- GaZnBa (P-6m2, #187): rSCAN formation energy -0.3 eV per atom
- HfVS4 (P-6m2, #187): r2SCAN+D3(BJ) formation energy -1.3 eV per atom
- CaMgO2 (P4/nmm): r2SCAN meta-GGA formation energy -2.9 eV per atom
- Al4MnTi3Y2C2 (Fmmm, #69): r2SCAN meta-GGA (remark: not the ground state) formation energy -0.4 eV per atom